| compound | symmetry | functional | remark | result |
|---|---|---|---|---|
| GeMo₂ | P3̄1m | DFT (r2SCAN) | doubtful: it relaxed to a cell whose proportions differ from the given one's by over 8% | electronic DOS in a window of about ±0.2 eV centered on the Fermi energy 0.480 states/eV per atom |
| AlB2-type ZrB2 | P6/mmm | SCAN+rVV10 | - | electronic DOS in a window of about ±0.2 eV centered on the Fermi energy 0.098 states/eV per atom |
| NbVW2 | P4/mmm | SevenNet-l3i5 (machine-learned potential) | - | bulk modulus B 261 GPa |
| CGe₄SiSn₂ | Fmm2 | optPBE-vdW | - | mean atomic volume 22.9 Å^3/atom |